Computed values

Crystal	Symmetry	Functional	Atomic volume [Å³/atom]
zinc hafnium oxide Zn₂HfO₄	C2/m	MACE-MPA-0 (machine-learned potential)	13.2
YRhAl4Ge2	R-3m	r2SCAN	19.1